Within a mean-field microkinetic model on rev-vdW-DF2 (worse than guessing on published processes), thermal ALD of TiAl on Al-terminated γ-TiAl(110) from TiBr4, then AlH3(N(CH3)3) (doses: 10 Pa for 2 s then 100 Pa for 10 s, with 5 s purges) (remark: this model missed its lab check; some by-products' volatility is assumed; by-products leave only because the model's crowding weakens their binding; growth, off the film's composition, with solid TiH2 favoured; the co-reactant alone keeps depositing its own metal; the outcome rests on a by-product's vapour pressure, which is very unsure) is found to have a net areal density of Al atoms added per cycle at 200 °C of 2.5 atoms/nm² and a net areal density of Ti atoms added per cycle at 200 °C of 0.82 atoms/nm².

thermal ALD of Al3Sc on Al/Sc-terminated Al3Sc(111) from Sc(N(CH3)2)3, then AlH(CH3)2 (doses: 10 Pa for 2 s then 100 Pa for 10 s, with 5 s purges) was studied in a mean-field microkinetic model on r²SCAN+rVV10//rev-vdW-DF2 (worse than guessing on published processes) (remark: this model missed its lab check; growth from the precursor alone may be false; the model has no sink for the precursor's carbon, so any that stays limits growth; saturation is unsure, as dense layers rebuild the surface; no growth of Al3Sc, with solid ScN favoured; that may be false, as this functional puts deposition too far uphill; not yet steady), where its net areal density of Al atoms added per cycle at 100 °C equals 0.0071 atoms/nm² and its net areal density of Sc atoms added per cycle at 100 °C equals 0.00 atoms/nm².

thermal atomic layer deposition of RhAl from RhH(PF₃)₄, followed by Al(CH₃)₂Cl and then H₂, on the mixed Al/Rh-terminated RhAl(110) surface (doses: 10 Pa for 2 s then 100 Pa for 10 s then 100 Pa for 10 s, with 5 s purges) was studied in a mean-field microkinetic model on RPBE//rev-vdW-DF2 (worse than guessing on published processes) (remark: this model missed its lab check; growth from the precursor alone may be false; no growth of RhAl, with solid C favoured; that may be false, as this functional puts deposition too far uphill), where its net areal density of Al atoms added per cycle at 100 °C equals 0.00 atoms/nm², its net areal density of Rh atoms added per cycle at 100 °C equals 0.00 atoms/nm², its net areal density of Al atoms added per cycle at 400 °C equals 0.00 atoms/nm² and its net areal density of Rh atoms added per cycle at 400 °C equals 0.00 atoms/nm².

thermal ALD of RuAl on Al-terminated RuAl(100) from Ru(Me-amd)2(CO)2, then AlCl3, then H2 (doses: 10 Pa for 2 s then 100 Pa for 10 s then 100 Pa for 10 s, with 5 s purges, Me-amd: N,N'-dimethylacetamidinate) was studied in a mean-field microkinetic model on RPBE//rev-vdW-DF2 (worse than guessing on published processes) (remark: this model missed its lab check; depends on steps whose barriers are unknown; growth from the precursor alone may be false; the precursor already loosens a ligand as it lands; the model has no sink for the precursor's carbon, so any that stays limits growth; no growth of RuAl; that may be false, as this functional puts deposition too far uphill), where its net areal density of Al atoms added per cycle at 100 °C equals 0.00 atoms/nm², its net areal density of Ru atoms added per cycle at 100 °C equals 0.00 atoms/nm², its net areal density of Al atoms added per cycle at 200 °C equals 0.00 atoms/nm², its net areal density of Ru atoms added per cycle at 200 °C equals 0.00 atoms/nm², its net areal density of Al atoms added per cycle at 300 °C equals 0.00 atoms/nm² and its net areal density of Ru atoms added per cycle at 300 °C equals 0.00 atoms/nm².

thermal atomic layer deposition of CoAl from Co₂(CO)₈, followed by AlI₃ and then H₂, on the mixed Al/Co-terminated CoAl(110) surface (doses: 10 Pa for 2 s then 100 Pa for 10 s then 100 Pa for 10 s, with 5 s purges) was studied in a mean-field microkinetic model on RPBE//rev-vdW-DF2 (worse than guessing on published processes) (remark: this model missed its lab check; growth from the precursor alone may be false; the model has no sink for the precursor's carbon, so any that stays limits growth; unlimited, CVD-like growth from an endless supply of gas, off the film's composition, with solid C favoured), where its net areal density of Al atoms added per cycle at 100 °C equals 0.00 atoms/nm², its net areal density of Co atoms added per cycle at 100 °C equals 1600 atoms/nm², its net areal density of Al atoms added per cycle at 200 °C equals 0.0075 atoms/nm², its net areal density of Co atoms added per cycle at 200 °C equals 140000 atoms/nm², its net areal density of Al atoms added per cycle at 300 °C equals 0.20 atoms/nm² and its net areal density of Co atoms added per cycle at 300 °C equals 170000 atoms/nm².

Within a mean-field microkinetic model on rev-vdW-DF2 (worse than guessing on published processes), thermal ALD growth of NiAl on aluminum/nickel-terminated NiAl(110) from the nickel amidinate Ni(Me-amd)2 followed by AlH(CH₃)₂ (doses: 10 Pa for 2 s then 100 Pa for 10 s, with 5 s purges, Me-amd: N,N'-dimethylacetamidinate) (remark: this model missed its lab check; growth from the precursor alone may be false; the precursor already loosens a ligand as it lands; the model has no sink for the precursor's carbon, so any that stays limits growth; saturation is unsure, as dense layers rebuild the surface; unlimited, CVD-like growth from an endless supply of gas, off the film's composition, with solid C favoured) is found to have a net areal density of Al atoms added per cycle at 100 °C of 0.00 atoms/nm², a net areal density of Ni atoms added per cycle at 100 °C of 0.70 atoms/nm², a net areal density of Al atoms added per cycle at 200 °C of 0.11 atoms/nm², a net areal density of Ni atoms added per cycle at 200 °C of 830 atoms/nm², a net areal density of Al atoms added per cycle at 300 °C of 23 atoms/nm² and a net areal density of Ni atoms added per cycle at 300 °C of 8500 atoms/nm².

thermally driven ALD of Al₃Ta on (110)-oriented, Al-terminated Al₃Ta with the pulse sequence TaI₅ → AlH₃(N(CH₃)₃) (doses: 10 Pa for 2 s then 100 Pa for 10 s, with 5 s purges) was studied in a mean-field microkinetic model on optB88-vdW//rev-vdW-DF2 (worse than guessing on published processes) (remark: this model missed its lab check; growth from the precursor alone may be false; some by-products' volatility is assumed; saturation is unsure, as dense layers rebuild the surface; the cycles deposit an excess of the co-reactant's metal, off the film's composition; the amount may depend on the film's assumed reach; the co-reactant alone keeps depositing its own metal), where its net areal density of Al atoms added per cycle at 300 °C equals 21000 atoms/nm², its net areal density of Ta atoms added per cycle at 300 °C equals 5.5 atoms/nm², its net areal density of Al atoms added per cycle at 400 °C equals 300000 atoms/nm² and its net areal density of Ta atoms added per cycle at 400 °C equals 12 atoms/nm².

Within a mean-field microkinetic model on rev-vdW-DF2 (worse than guessing on published processes), Al₃Ti-on-Al₃Ti(110) thermal ALD (Al termination, Ti(N(CH₃)₂)4 first, AlCl₃ second, H₂ third) (doses: 10 Pa for 2 s then 100 Pa for 10 s then 100 Pa for 10 s, with 5 s purges) (remark: this model missed its lab check; the model has no sink for the precursor's carbon, so any that stays limits growth; saturation is unsure, as dense layers rebuild the surface; no growth of Al3Ti, with solid TiC favoured; that may be false, as this functional puts deposition too far uphill) is found to have a net areal density of Al atoms added per cycle at 200 °C of 0.00 atoms/nm² and a net areal density of Ti atoms added per cycle at 200 °C of 0.00 atoms/nm².